Simulation summary

monoclinic ZnInGaTe₂Se₂ in #5 was studied in DFT-PBEsol, where its incompressibility equals 35 GPa.